{"compound": "NbW3S8 (niobium tungsten sulfide)", "space_group": "P-6m2", "system": "Se incorporated on the S sublattice (site 3 of 4), 1-in-24 replacement", "method": "DFT (LDA)", "remark": "doubtful", "near-Fermi-level density of states (DOS, window half-width ≈ 0.4 eV) [states/eV per atom]": 0.187}
{"compound": "Co2Ni2Si7Ge", "space_group": "Fmm2", "method": "DFT-PBEsol", "near-Fermi-level density of states (DOS, window half-width ≈ 0.4 eV) [states/eV per atom]": 0.229}
{"compound": "NbMoSe4 (niobium molybdenum selenide)", "space_group": "P-6m2", "method": "DFT (LDA)", "near-Fermi-level density of states (DOS, window half-width ≈ 0.4 eV) [states/eV per atom]": 0.416}
{"compound": "intermetallic Cr3Co3Ir2", "space_group": "P-6m2", "method": "DFT-r2SCAN", "remark": "doubtful: the average over energy may be far from the value at the Fermi level itself, and can even change the other way", "near-Fermi-level density of states (DOS, window half-width ≈ 0.4 eV) [states/eV per atom]": 1.101}